Calculated properties

Si28B6P4O75 model of BPSG with three B and two P for every 14 Si, reaction Si-O + H2 → Si-H + H-O of one molecule with one Si-O bond, one site selected for a low-lying product, d(Si–O) = 1.62 Å, ∠Si–O–B = 121°, attacked Si with 4 O neighbors, leaving O with 1 B and 1 Si
functional: PBE0-D3(BJ) on r2SCAN+rVV10 geometries
remark: not checked against measurements; the glass is a bond-switching model; other bonds change too; includes a lasting rearrangement of the glass
energy of the unreacted molecule adjacent to the bond vs. the isolated molecule and guest-free glass: 0.03 eV

organosilicate glass (SiCOH) with CH2 as a quarter of its bridges (modelled as Si32C16O48H32), reaction Si-C + H2O → Si-OH + H-C of one molecule with one Si-C bond, at one 1.86 Å bond picked as typical, with the attacked Si bonded to 3 O and 1 C, and the leaving C to 2 H and 2 Si at angles of 106°, 109° and 117° to the bond
functional: r2SCAN on r2SCAN+rVV10 geometries
remark: not checked against measurements; the glass is a bond-switching model
energy of the unreacted molecule adjacent to the bond vs. the isolated molecule and guest-free glass: -0.28 eV

amorphous-phase MgSiO3, reaction Si-O + NH3 → Si-NH2 + H-O of one molecule with one Si-O bond, Si–O scission at a site chosen as representative, 1.61 Å bond, target Si bound to 4 O, leaving-group O shared by 1 Si and 3 Mg at 82°, 99° and 113° to the cleaved bond
functional: r2SCAN+rVV10
remark: not checked against measurements; a learned potential made the glass; other bonds change too; the search is unsure in glasses with a metal
energy of the unreacted molecule adjacent to the bond vs. the isolated molecule and guest-free glass: 0.81 eV

OSG network (SiCOH) of composition Si27C18O45H54 with 1.5 silicon atoms per CH3 group, reaction Si-CH3 + HF → Si-F + CH4 of one molecule with one Si-CH3 bond, site selected as typical, Si–C distance 1.84 Å, first shell of 3 O and 1 C for the attacked Si, 3 H and 1 Si for the leaving C, Si–C–neighbor angles 110°, 111°, 111°
functional: r2SCAN on r2SCAN+rVV10 geometries
remark: not checked against measurements; the glass is a bond-switching model
energy of the unreacted molecule adjacent to the bond vs. the isolated molecule and guest-free glass: -0.35 eV

borosilicate glass (Si30B8O72 model, Si:B = 15:4), reaction Si-O + H2O → Si-OH + H-O of one molecule with one Si-O bond, at one 1.63 Å bond picked for a low transition state and for a low product, with the attacked Si bonded to 4 O, and the leaving O to 1 B and 1 Si at an angle of 137° to the bond
functional: rev-vdW-DF2 on r2SCAN+rVV10 geometries
remark: not checked against measurements; the glass is a bond-switching model
energy of the unreacted molecule adjacent to the bond vs. the isolated molecule and guest-free glass: -0.09 eV

amorphous Si36F8O68 representing fluorosilicate glass (SiOF) with 7 at.% F, reaction Si-F + HCl → Si-Cl + HF of one molecule with one Si-F bond, one 1.58 Å bond sampled as typical, leaving F initially bonded to 1 Si, attacked Si lying 1.58 Å from its F neighbour and 1.60, 1.60 and 1.63 Å from its three O neighbours
functional: PBE0-D3(BJ) on r2SCAN+rVV10 geometries
remark: not checked against measurements; the glass is a bond-switching model
energy of the unreacted molecule adjacent to the bond vs. the isolated molecule and guest-free glass: -0.20 eV

amorphous Al2SiO5, reaction Si-O + H2O → Si-OH + H-O of one molecule with one Si-O bond, at one 1.6 Å bond picked as typical, with the attacked Si bonded to 4 O, and the leaving O to 2 Si at an angle of 137° to the bond
functional: r2SCAN+rVV10
remark: not checked against measurements; a learned potential made the glass; other bonds change too; the search is unsure in glasses with a metal
energy of the unreacted molecule adjacent to the bond vs. the isolated molecule and guest-free glass: -0.68 eV

amorphous-phase SiO2, reaction Si-O + CH3OH → Si-OCH3 + H-O of one molecule with one Si-O bond, local geometry of one site selected for a low transition state: Si–O 1.64 Å, Si–O–Si 128°, 4 O nearest neighbours at the attacked Si, 2 Si at the leaving O
functional: r2SCAN+rVV10
remark: not checked against measurements; a learned potential made the glass
energy of the unreacted molecule adjacent to the bond vs. the isolated molecule and guest-free glass: -0.33 eV